amorphous HfO2 with 6.7×10¹⁴ OH/cm², reaction O-H* + HfCl4 → O-HfCl3* + HCl at a full inhibitor layer of FC6H4NH2 (bound by FC6H4NH2 + OH* → C6H5NF* + H2O; 3.3 per nm²), less one molecule per cell,, lateral cell area 1.19 nm², under 10 Pa of gas by transition-state theory on r2SCAN+rVV10 (remark: not checked against measurements; one patch of a glass that a learned potential made; with estimated vibrations) → Arrhenius Ea of the reaction from the adsorbed state at 250 °C 1.72 eV, lg(A/s⁻¹) for the forward reaction of the adsorbed reactant, T = 250 °C 13.1, common logarithm of the forward reaction rate coefficient (per second, from the adsorbed state) at 250 °C -3.5, log10(k_rev/s⁻¹) at 250 °C 8.2, log10 of the reactive uptake coefficient at 250 °C 0.0
bare TiN(100) slab, reaction MoCl5 → MoCl4* + Cl* at a full inhibitor layer of phenol (bound by phenol → C6H5O* + ½ H2; 5.6 per nm²), lateral cell area 1.78 nm², under 10 Pa of gas by transition-state theory on optB88-vdW//r2SCAN+rVV10 (remark: not checked against measurements; from a constrained structure, not a true saddle; its electronic state is in doubt; the adsorbed precursor is ionized, so this holds only at about one per cell; the top may be a constrained point on the way into the layer; with estimated vibrations) → Arrhenius Ea of the reaction from the adsorbed state at 400 °C 5.24 eV, common logarithm of the forward reaction rate coefficient (per second, from the adsorbed state) at 400 °C -28.5
bare Cu(111) surface, reaction [CHO2]* + Ru(tmm)(CO)3 → [CHO2]Ru(tmm)(CO)2* + CO (Ru(tmm)(CO)3 = tricarbonyl(trimethylenemethane)ruthenium) at a full inhibitor layer of HCOOH (bound by HCOOH → CHO2* + ½ H2; 6.7 per nm²), lateral cell area 1.48 nm², under 10 Pa of gas by transition-state theory on r2SCAN+rVV10 (remark: not checked against measurements; an unconfirmed saddle; with estimated vibrations) → Arrhenius Ea of the reaction from the adsorbed state at 250 °C 1.78 eV, lg(A/s⁻¹) for the forward reaction of the adsorbed reactant, T = 250 °C 12.6, common logarithm of the forward reaction rate coefficient (per second, from the adsorbed state) at 250 °C -4.6, log10(k_rev/s⁻¹) at 250 °C 6.6, log10 of the reactive uptake coefficient at 250 °C -17.9
Cu2O(100) with 5.6 bridging OH per nm² (a model of copper's native oxide), carrying the product of O-H* + WF6 → O-WF5* + HF, reaction WF5* + H2 → WHF4* + HF, 1.43 nm² cell, gas at 10 Pa by transition-state theory on r2SCAN+rVV10 (remark: not checked against measurements; the path was followed in a higher electronic state) → Arrhenius Ea of the reaction from the adsorbed state at 250 °C 1.55 eV, lg(A/s⁻¹) for the forward reaction of the adsorbed reactant, T = 250 °C 10.1, common logarithm of the forward reaction rate coefficient (per second, from the adsorbed state) at 250 °C -4.8, log10(k_rev/s⁻¹) at 250 °C 9.2, Arrhenius activation energy for product desorption into the gas phase at 250 °C 0.49 eV, log10 of the attempt frequency for desorption of the volatile product in s⁻¹ at 250 °C 15.1